gaseous HfCl3(dmp), name: trichloro(3-dimethylaminopropyl)hafnium by G0W0@ωB97X-D3(BJ)//ωB97X-D3(BJ) (remark: not checked against measurements) -> binding energy of occupied level 25, counted from the highest, with levels of like energy grouped 29.8 eV